Calculated properties

According to PBEsol, a neutral Co antisite on the Pt site (CoPt) in Sc2Co3Pt in P63/mmc (36-atom simulation cell, with respect to the elemental phases) has a formation energy of 1.34 eV.
According to r2SCAN+D3(BJ), a Sn atom occupying a Nb lattice site (Sn_{Nb}) in NbVO5 in C2/m (1 of 6 replaced) has a mean distance from the doped site to its 6 nearest neighbours of 2.039 Å and a change in volume per atom of 2.143 %.
At the LDA level, a Br atom occupying a S lattice site (BrS) (site 1 of 3) in HfSnS3Se in Imm2 (1 of 12 replaced) (remark: doubtful: it includes the strain energy of another functional's geometry) shows a substitution energy of -0.99 eV.
According to vdW-DF-C09, Mo substituting for Fe in Zr2Nb3Fe in R-3m (1 in 4) has a density of states within about 0.4 eV of the Fermi level of 1.009 states/eV per atom.